Q: What does PBE+D3(BJ) give for Pb₂SnSiCl₁₂ (C2, #5) (remark: doubtful: the cell and its end members may not have kept one structure)?
A: The formation energy referenced to the P312 phases of PbSiCl₆ and PbSnCl₆ is -0.072 meV per atom.